Calculated properties

Calculations on O-site Cl (Cl_O) in rhombohedral K3MoO3F3 (space group R3) (substituted fraction x = 1/12) with DFT-PBEsol yield a total magnetization of the cell of 1 μ_B.
With BLYP, we obtain for hexagonal intermetallic RhAl3(0001) surface (space group P63/mmc) (3.9 Å thin film) an average DOS within approximately ±0.2 eV of the Fermi level of 1.572 states/eV per atom.